C12H8Br2AuN4 (P-1, no. 2), P = 10 GPa
functional: r²SCAN+D3(BJ)
mean atomic volume: 9 Å^3/atom